DFT results

Q: What does r²SCAN give for vacant O site near the boundary between non-crystalline SiO2 and non-crystalline InGaZnO4 (model 2) (0.4 Å from interface 1 on the amorphous SiO2 side) (remark: one site in one model; includes a wider rearrangement of the stack; an unsure charge correction; the same calculation in HSE06 missed its lab check)?
A: The transition level above valence band of amorphous InGaZnO4 (+2/0) is 0.76 eV.

Task: estimate the HSE06 result for extra O atom at an interstitial site near the amorphous HfO2/amorphous InGaZnO4 interface (5.9 Å from interface 2 on the amorphous InGaZnO4 side, bonds to 1 In, 1 O, 1 Zn in charge state 0 and to 1 Ga, 1 In, 1 Zn in charge state -2) (remark: one site in one model; the glass itself may hold the carrier; its depth differs with its charge; this method missed its lab check).
Answer: transition level above valence band of amorphous InGaZnO4 (0/-2) 1.89 eV, transition level below conduction band of amorphous InGaZnO4 (0/-2) 0.73 eV, transition level above valence band of amorphous HfO2 (0/-2) 1.33 eV and transition level below conduction band of amorphous HfO2 (0/-2) 4.22 eV

Q: What does TASK give for C_O point defect close to the interface of amorphous Al2O3 on amorphous InGaZnO4 (0.1 Å from interface 2 on the amorphous InGaZnO4 side) (remark: one site in one model; a metastable level in HSE06; the same calculation in HSE06 missed its lab check)?
A: The transition level above valence band of amorphous InGaZnO4 (+1/0) is 1.43 eV.